| Crystal | Space group | Method | Remark | Result |
|---|---|---|---|---|
| Mn2(AsO4)(OH) | Pnnm | r2SCAN+U | - | magnitude of the As quadrupole coupling constant 12.4 MHz; highest pure quadrupole resonance frequency of arsenic 7.00 MHz |
| rhombohedral La$_{2}$PtTe | R3m, No. 160 | r2SCAN+rVV10 | - | ΔE$_{f}$ -1.47 eV per atom |
| trigonal SrCaVF$_{6}$ | P-31c, No. 163 | r2SCAN+U | - | calculated min. direct gap 2.43 eV |
| tetragonal TiTaV$_{2}$Ge$_{2}$ | P4mm, No. 99 | r²SCAN | - | density 8.75 g/cm^3 |
| CuNi2(PO4)2 | P21/c | r2SCAN+U | - | magnitude of the Ni quadrupole coupling constant 21.2 MHz; highest pure quadrupole resonance frequency of nickel 10.8 MHz; V$_{zz}$ at the P nucleus -2.03 ×10²¹ V/m²; asymmetry parameter of the electric field gradient at P 0.38 |
| orthorhombic Pt$_{3}$GeBi$_{2}$ | Cmcm, No. 63 | r²SCAN | - | Re ε$_{r}$ at 633 nm wavelength -13; imaginary part of the dielectric function at 633 nm 19 |
| rhombohedral Zr$_{3}$Ru$_{4}$Al | R-3m, No. 166 | r²SCAN | - | interband contribution to ε$_{2}$ at 0.5 eV 32; interband contribution to ε$_{2}$ at 0.75 eV 19; interband contribution to ε$_{2}$ at 1 eV 14; interband contribution to ε$_{2}$ at 1.25 eV 23; interband contribution to ε$_{2}$ at 1.5 eV 28; interband contribution to ε$_{2}$ at 2 eV 20 |
| hexagonal ScZnGa | P6$_{3}$mc, No. 186 | r²SCAN | - | volume 17.4 Å³/atom |
| Ti6TaAl3 | P21/m | r²SCAN | - | highest spin moment in any atom-centred sphere 0.99 μB |
| trigonal Y$_{3}$Rh$_{9}$B$_{2}$As | P-3m1, No. 164 | r²SCAN | - | intraband plasma frequency 2.35 eV; root-mean-square Fermi velocity 2.30 ×10⁵ m/s; product of resistivity and mean free path 24.0 ×10⁻¹⁶ Ω m²; smallest principal plasma frequency 2.17 eV; maximum plasma frequency 2.43 eV; resistivity–mean free path product along the best axis 22.7 ×10⁻¹⁶ Ω m² |
| monoclinic Cu$_{2}$NiSnS$_{4}$ | C2, No. 5 | r²SCAN | - | electron occupation of the 5p subshell per tin atom 2.0; electron occupation of the 3p subshell per sulfur atom 4.8; S 3p-band center vs. E$_{F}$ (occupied states) -4.36 eV |
| orthorhombic Li$_{2}$BeCl$_{4}$ | Pnma, No. 62 | r²SCAN | - | m$_{h}$* (∥ b) 2.1 m_e; hole eff. mass (a direction) 3.0 m_e; hole effective mass along the c axis 4.7 m_e |
| PmTb2HoN4 | P2/m | r²SCAN | 4f levels left out | calculated min. direct gap 0.26 eV |
| tetragonal ScTiAg$_{4}$Al$_{2}$ | P4/mmm, No. 123 | r²SCAN | - | interband contribution to ε$_{2}$ at 3 eV 17; interband contribution to ε$_{2}$ at 5 eV 8.4 |
| V5MoSi2 | P-4m2 | r²SCAN | - | net spin moment 0.08 μB/atom |
| C10H13ClN6O3 | P-1 | r2SCAN+rVV10 shifted to the HSE06 gap | - | n(589 nm) nearly ⊥ bc 1.63; refractive index (589 nm, 48° from c) 1.74; refractive index at 589 nm in a direction 30° from the b axis 1.89 |
| TaPd6Cu5 | Cmmm | r²SCAN | - | Fermi-level density of states g(E$_{F}$) in the presence of SOC 0.29 per eV per atom |
| rhombohedral Pb$_{4}$AlSb$_{3}$O$_{13}$ | R3m, No. 160 | r²SCAN | - | effective mass of holes in the a–b plane 1.9 m_e; hole effective mass along the c axis 16 m_e |
| tetragonal Pd$_{5}$Ag$_{4}$Zn | P4/mmm, No. 123 | r²SCAN | - | avg. Bader charge (Pd) -0.20 e; avg. Bader charge (Ag) 0.12 e; avg. Bader charge (Zn) 0.51 e |
| Ca2ZnSi3 | Imm2 | r²SCAN | - | volume 20.4 Å³/atom |
| AgCu5S4 | Pmmn | r²SCAN | - | volume 17.5 Å³/atom |
| orthorhombic HfZrCo | Fmmm, No. 69 | r²SCAN | - | 5d-projected local density of states at the Fermi level per eV per hafnium atom 0.70; 4d-projected local density of states at the Fermi level per eV per zirconium atom 0.70; 3d-projected local density of states at the Fermi level per eV per cobalt atom 0.49 |
| hexagonal LuCuSn | P6$_{3}$mc, No. 186 | r²SCAN | - | interband contribution to ε$_{2}$ at 0.5 eV 2.7; interband contribution to ε$_{2}$ at 0.75 eV 1.3; interband contribution to ε$_{2}$ at 1 eV 14; interband contribution to ε$_{2}$ at 1.25 eV 17; interband contribution to ε$_{2}$ at 1.5 eV 13; interband contribution to ε$_{2}$ at 2 eV 37 |
| tetragonal Zr$_{4}$GaGe | P4/mcc, No. 124 | r²SCAN | - | intensity reflection coefficient at 450 nm 50 %; intensity reflection coefficient at 550 nm 48 %; intensity reflection coefficient at 633 nm 49 %; intensity reflection coefficient at 650 nm 49 % |
| triclinic C$_{14}$H$_{9}$O$_{10}$S$_{2}$Yb | P-1, No. 2 | r2SCAN+rVV10 shifted to the HSE06 gap | - | E$_{onset}$ (direct absorption, α = 1/μm) 3.88 eV; calculated energy difference ΔE (absorption onset minus band gap) 0.57 eV; E$_{onset}$ (direct absorption, α = 10/μm) 5.13 eV; optical absorption coefficient for vertical transitions at a wavelength of 589 nm 0.00 per μm; photovoltaic efficiency limit of a 0.5 μm film from direct optical transitions 0.4 % |
| tetragonal CaCu$_{2}$F$_{12}$ | P-4m2, No. 115 | r2SCAN+rVV10 | - | mean Bader atomic volume of calcium 11.8 Å³; mean Bader atomic volume of copper 5.8 Å³; mean Bader atomic volume of fluorine 13.5 Å³ |
| monoclinic ZrTi$_{2}$Ni$_{4}$As$_{4}$ | Pm, No. 6 | r²SCAN | - | 4d-projected local density of states at the Fermi level per eV per zirconium atom 0.23; 3d-projected local density of states at the Fermi level per eV per titanium atom 0.45; 3d-projected local density of states at the Fermi level per eV per nickel atom 0.18; 4s-projected local density of states at the Fermi level per eV per arsenic atom 0.004; 4p-projected local density of states at the Fermi level per eV per arsenic atom 0.065 |
| monoclinic CdSnGeO$_{5}$ | C2/c, No. 15 | r2SCAN shifted to the HSE06 gap | - | E$_{onset}$ (direct absorption, α = 1/μm) 3.83 eV; calculated energy difference ΔE (absorption onset minus band gap) 0.36 eV; E$_{onset}$ (direct absorption, α = 10/μm) 4.93 eV; optical absorption coefficient for vertical transitions at a wavelength of 589 nm 0.00 per μm; photovoltaic efficiency limit of a 0.5 μm film from direct optical transitions 0.3 % |
| tetragonal PtCuAl$_{4}$ | P4/mmm, No. 123 | r²SCAN | - | abs. cross section per particle volume (small sphere in water, 400–700 nm) 28 μm²/μm³; abs. cross section per particle volume (small sphere in water, 700–1350 nm) 1.7 μm²/μm³ |
| UO2(H3PO2)(H2PO2)2 | P212121 | r²SCAN | - | ΔE$_{f}$ -1.55 eV per atom |
| tetragonal LiAuIn$_{2}$Se$_{4}$ | I-42m, No. 121 | r2SCAN+rVV10 | - | ΔE(VB1–VB2) 0.00 eV |
| cubic ordered Nb$_{3}$Ga$_{0.5}$Al$_{0.5}$ | Pm-3, No. 200 | r²SCAN | - | V$_{zz}$ at the Nb nucleus 13.5 ×10²¹ V/m²; asymmetry parameter of the electric field gradient at Nb 0.24; magnitude of the Nb quadrupole coupling constant 104 MHz; highest pure quadrupole resonance frequency of niobium 17.3 MHz; V$_{zz}$ at the Ga nucleus 0.00 ×10²¹ V/m²; V$_{zz}$ at the Al nucleus 0.00 ×10²¹ V/m² |